Calculated properties

crystal & space group & case & theory & remark & result \\
\hline
LaYTaNbO8 & C2 & - & evGW0@r²SCAN & - & calculated band-gap energy 5.87 eV \\
Ag5 Au1 Zn6 & Cmmm & - & PET-OMat-S (machine-learned potential) & - & V/N 16.2 Å³/atom \\
Co1 Rh8(001) surface & I4/mmm & d_slab = 7.5 Å & SevenNet-0 (machine-learned potential) & not the ground state & γ_surf 1.92 J/m2 \\
InGaSb2 & Pm & neutral Sb vacancy (site 1 of 6), 24-atom cell & r²SCAN & doubtful: the k-mesh, or the interpolation on it, may be too coarse & average outward breathing displacement of the defect's nearest neighbours -0.247 Å; maximum host-atom displacement 1.114 Å \\
Ba8 Pt3 S1 & R-3m & - & HSE06 & - & elastic constant C33 20.75 GPa; elastic constant C44 3.39 GPa; ν_VRH 0.313 \\
Br6 Fr2 Nb1(111) surface & Fm-3m & d_slab = 12.4 Å & SCAN+rVV10 & - & DOS within ~0.2 eV of EF 1.376 states/eV per atom \\
SnGe2Si4 & Imm2 & neutral Ge-on-Sn antisite (next to 2 Ge and 2 Si), 28-atom cell & HSE06 & - & calculated widest DOS gap near the Fermi level EF 0.772 eV; calculated gap between the highest occupied and lowest unoccupied levels 0.772 eV \\
Al4 In1 P3 Sb2(11-20) surface & R3m & d_slab = 4.1 Å & SOGGA & - & electron affinity 3.68 eV \\
CsLiMgS2 & I-4m2 & (100) surface, 4.2 Å film & r²SCAN & - & electron affinity 1.28 eV \\
Ta1 Ti1(100) surface & P4/nmm & d_slab = 4.9 Å & SG4 & - & DOS within ~0.2 eV of EF 1.277 states/eV per atom \\
Nb2 Ni7(001) surface & C2/m & d_slab = 5.9 Å & r²SCAN & - & work function 5.05 eV \\
Nb1 Ru3 Ta1 Ti1 & P4mm & - & HSE03 & - & calculated band-gap energy 0.00 eV \\